Computed values

We ran r2SCAN on Mn$_{5}$W (space group F$\bar{4}$3m, No. 216) and found that its largest spin moment within a sphere is 3.64 μB.
When BiPd$_{4}$Mn (space group C2/m, No. 12) is calculated with r2SCAN, the largest spin moment within a sphere is 4.26 μB.
When ScFe3Si2 (space group P6/mmm) is calculated with r2SCAN, the largest spin moment within a sphere is 2.21 μB.
We ran r2SCAN on AgGeTeO6 (space group C2/c) and found that its largest spin moment within a sphere is 0.48 μB and its best other order less best altermagnet is -5.8 meV per magnetic atom.
When GaMn$_{6}$CaGe$_{5}$ (space group P$\bar{6}$m2, No. 187) is calculated with r2SCAN, the largest spin moment within a sphere is 3.41 μB and the best other order less best altermagnet is -93 meV per magnetic atom.
We ran r2SCAN on InAg$_{3}$F$_{8}$ (space group P1, No. 1) and found that its largest spin moment within a sphere is 0.56 μB.
We ran r²SCAN+rVV10 on PtMn$_{3}$S$_{8}$ (space group R$\bar{3}$m, No. 166) and found that its largest spin moment within a sphere is 2.98 μB.
We ran r²SCAN+U on Mo$_{2}$Ca$_{3}$O$_{7}$ (space group Cmc2$_{1}$, No. 36) and found that its largest spin moment within a sphere is 1.03 μB, its mean spin splitting in the top 1 eV of filled states is 0.011 eV, its mean spin splitting in the bottom 1 eV of empty states is 0.014 eV and its best other order less best altermagnet is 0.0 meV per magnetic atom.
When MoCrF$_{5}$ (space group P2$_{1}$/c, No. 14) is calculated with r²SCAN+U, the largest spin moment within a sphere is 3.06 μB and the best other order less best altermagnet is -7.1 meV per magnetic atom.
When Ir$_{2}$HgO$_{6}$ (space group C2/m, No. 12) is calculated with r2SCAN, the largest spin moment within a sphere is 0.64 μB.
When CoRhIr4 (space group Pmmn) is calculated with r2SCAN, the largest spin moment within a sphere is 1.94 μB.
When IrF5 (space group C2/c) is calculated with r²SCAN+rVV10, the largest spin moment within a sphere is 0.83 μB and the best other order less best altermagnet is -1.4 meV per magnetic atom.